Ga2NP, slab model of the (110) surface, thickness ≈ 9 Å, indices referred to the ordered cell, As substituted for the outermost P / hybrid DFT (HSE06) / VBM depth below vacuum 5.8 eV
HfVO4 (No. 47) / DFT (r2SCAN) / cell volume per atom 11 Å3/atom